Task: estimate the ωB97M-V/SMD//B3LYP-D4 with no outer waters result for aqueous [MoCl2(OH)3(H2O)]⁻ (distorted octahedral, triplet).
Answer: lowest Wiberg bond order from Mo to Cl 0.50, highest Wiberg bond order from Mo to Cl 0.53, lowest Wiberg bond order from Mo to hydroxide 0.73, highest Wiberg bond order from Mo to hydroxide 0.85 and Wiberg bond order from Mo to water 0.21